First-principles data

Chevrel LiMo6S8, r2SCAN structure | HSE06 + Boltzmann transport with a constant mean free path (remark: not checked against measurements) | three-axis average of the transverse orbital MR at a field-mean free path product of 100 T nm 2.4 % | three-axis average of the transverse orbital MR at a field-mean free path product of 1000 T nm 48 % | longitudinal orbital magnetoresistance Δρ/ρ at Bℓ = 100 T nm, averaged over three axes 1.6 % | longitudinal orbital magnetoresistance Δρ/ρ at Bℓ = 1000 T nm, averaged over three axes 31 %
gaseous TeI2 | PBE0-D3(BJ) | electric dipole moment 0.76 D | highest occupied molecular orbital eigenvalue, ε_HOMO -6.37 eV | computed E_gap (HOMO-LUMO) 3.23 eV | ZPE correction to the electronic energy 2.9 kJ/mol | standard molar entropy S°_m(298 K) 339 J/(mol K) | calculated harmonic wavenumber of the strongest IR absorption band 210 cm^-1
HfF4(100) + 1 HfF4 unit, reaction Hf(hfac)3* + F* → HfF(hfac)3(g) at the added Hf atom (originally bonded to 6 F), 1.52 nm² cell | ωB97M-V//r2SCAN+rVV10 (remark: not checked against measurements; a state may be metastable; crowded by its periodic images) | energy required for desorption of the etch product 2.66 eV
α-quartz SiO2(0001) with 9.7 F per nm², band of the Si-F stretch of F bonded to Si (the lower in wavenumber of 2 such; one mode per cell), 1.4 nm² cell | DFT (PBEsol) (remark: not checked against measurements) | IR intensity per cell from the dynamic dipole normal to the surface 130 km/mol
orthorhombic HfRhSi (Pnma), r2SCAN structure, axes b < a < c | r2SCAN + spin-orbit coupling + Boltzmann transport with a constant mean free path (remark: not checked against measurements) | three-axis average of the transverse orbital MR at a field-mean free path product of 100 T nm 1.4 % | three-axis average of the transverse orbital MR at a field-mean free path product of 1000 T nm 39 % | longitudinal orbital magnetoresistance Δρ/ρ at Bℓ = 100 T nm, averaged over three axes 0.43 % | longitudinal orbital magnetoresistance Δρ/ρ at Bℓ = 1000 T nm, averaged over three axes 12 %
tetragonal titanium trialuminide (I4/mmm), vacancy-mediated migration of Ni, on Al's site, paired with a vacancy of Al, rich limits set by the pure elements or spontaneous vacancies, ignoring other compounds | PBEsol on r2SCAN geometries (remark: the same calculation in r2SCAN missed its lab check; diffusion in real samples may be far faster) | Ti-rich activation energy for diffusion via equilibrium vacancies 3.09 eV | Al-rich activation energy for diffusion via equilibrium vacancies 3.63 eV
an O vacancy holding one H in amorphous In-Ga-Zn oxide (In:Ga:Zn = 10:1:1), mean over sites | HSE06 hybrid DFT (remark: a learned potential made the glass; not checked against measurements; in r2SCAN it would probably ionise first at some sites) | lowest activation energy for one-step transfer of H from metal to oxygen forming OH, charge +1 1.12 eV | lowest saddle-point energy relative to the initial site for one H hop between metals, q = +1 1.63 eV
amorphous In-Zn-O with In:Zn = 5:1, In atom (bonded to 6 O at 2.07 to 2.33 Å), defect-free, quenched sample 2 | HSE06 on r2SCAN geometries (remark: such values missed their lab check, which had only other elements; a learned potential made the glass) | ¹¹⁵In nuclear quadrupole coupling constant (C_Q) -195 MHz
4H-carborundum, N(i), net spin 0 μB at charge +1 and 1 μB at charge 0 | HISS + one-dimensional multiphonon theory with HSE06 coupling (remark: depends on where the coupling is taken; such values missed their lab check badly, and real capture can be far faster) | direct nonradiative multiphonon hole capture cross section at T = 300 K, initial charge state 0 8.4e-17 cm²
single Si vacancy in the near-interface region of SiO2 on (110)-oriented Si, 4.7 Å into the Si from interface 1, at a site bonded to 4 Si, Fermi level at the VBM of Si, against Si | r2SCAN meta-GGA (remark: one site in one model; not checked against measurements) | formation energy (q = 0) 3.92 eV | formation energy (q = -1) 4.40 eV | formation energy (q = -2) 5.22 eV
non-crystalline Al2O3 with 7.2 surface OH groups per square nanometer, reaction O-H* + MoO2Cl2 → O-MoO2Cl* + HCl at a full inhibitor layer of 1-octanethiol (bound by OctSH + OH* → C8H17S* + H2O; 4.5 per nm²), less one molecule per cell,, 1.11 nm² cell, gas at 10 Pa | transition-state theory on HSE06-D3(BJ)//r2SCAN+rVV10 (remark: not checked against measurements; one patch of a glass that a learned potential made; the slab has a lower form; with estimated vibrations) | log₁₀ of the net reaction rate per surface site (s⁻¹) at 250 °C, side reactions ignored 0.6 | log₁₀ of the net reaction rate per surface site (s⁻¹) at 400 °C, side reactions ignored 0.4 | log₁₀ of the net reaction rate per surface site (s⁻¹) at 550 °C, side reactions ignored 0.3
SiI2OCH(CH2N(CH3)2)(CH3)* → SiI2* + dmap* on the Ni/Si-terminated NiSi(111) surface, dmap: 1-dimethylamino-2-propoxide | r2SCAN+rVV10//rev-vdW-DF2 (remark: the same calculation in rev-vdW-DF2 missed its lab check) | reaction barrier measured from the adsorbed reactant 0.60 eV
Ru(0001) + 1.0 Cl nm⁻² (terrace), etch step *RuCl3 + *Cl → RuCl4(g) (the Ru is an adatom, and takes Cl from the terrace), 1.01 nm² cell | r2SCAN+rVV10 (remark: not checked against measurements; a structure isn't fully relaxed; the open-shell product is less sure) | E_des of the product from its lowest-energy adsorbed state found 6.67 eV
polar orthorhombic (Pca21) Hf0.5Zr0.5O2 with Ti on 25% of the cation sites, stress-free, one quasi-random Hf12Zr12Ti8O64 cell, uniform polarization reversal through the tetragonal structure | r2SCAN+rVV10 (remark: this method missed its lab check; the tetragonal structure is no minimum here, so the path may pass by others; real films switch at far lower fields) | intrinsic coercive field from max. dE/dP along the path, forward switching 11.4 MV/cm | intrinsic coercive field for backward switching, from the steepest slope of the energy path 8.6 MV/cm
the gas-phase oxidative addition W(CO)5 + H2O → WH(OH)(CO)5 | r2SCAN-D4//ωB97X-D3(BJ) (remark: the same calculation in ωB97M-V missed its lab check on activation energies) | ΔH‡ (298 K, singlet path, vs. separated reactants) 72.2 kJ/mol
oxygen vacancy near the a-Al2O3/a-InGa3Zn2O8 interface, 0.7 Å into the amorphous Al2O3 from interface 1, at a site bonded to 3 Al | HSE06 hybrid DFT (remark: one site in one model) | net spin magnetic moment in charge state +1 1 μ_B | shortest Al-Al distance across the vacancy in charge state +1 2.98 Å | Hirshfeld spin moment of the Al atom carrying the most spin, charge state +1 0.31 μ_B